Calculated properties

## α-cristobalite SiO2(101) with 4.9 single silanols per nm², band of the antisymmetric C-H stretch of CH3 bonded to C (2 modes per cell) at the reacting site before the step O-Hf(NEtMe)(OH)2* + H2O → O-Hf(OH)3* + HNEtMe (earlier: Hf(NEtMe)4 binds at O-H and loses NEtMe as HNEtMe, then H2O replaces the grafted group's NEtMe with OH, releasing HNEtMe (twice)), 1.6 nm² cell
r²SCAN+rVV10 results
remark: such values missed their lab check in r2SCAN+rVV10
harmonic wavenumber of the band's lowest mode: 3091 cm-1
harmonic wavenumber of the band's highest mode: 3101 cm-1
harmonic wavenumber (as seen by a field normal to the surface): 3091 cm-1
harmonic wavenumber (as seen by a field parallel to the surface): 3100 cm-1